Computed values

With r2SCAN+rVV10, we obtain for the BaF2(111) [Fm-3m]/SrTiO3(110) [Pm-3m] interface a work of separation of 1.13 J m-2, a minimum interfacial distance of 2.05 angstrom and an interface dipole potential step ΔV of -1.28 eV.
With r2SCAN+rVV10, we obtain for the Ta2B(001) [I4/mcm]/BN(100) [F-43m] interface (remark: this method failed a lab check: work of separation) a work of separation of 5.21 J m-2.
With r2SCAN+rVV10, we obtain for P42/mnm RuO2(100) on I4/mcm Ir3Si(001), fit 2 a work of separation of 2.96 J m-2, a minimum interfacial distance of 1.64 angstrom and a work function difference (film minus the substrate) of 0.908 eV.
With r2SCAN+rVV10, we obtain for Fm-3m NaBr(100) on P42/ncm AuI(001) a work of separation of 0.179 J m-2, a minimum interfacial distance of 3.91 angstrom and an interface dipole potential step ΔV of 0.0611 eV.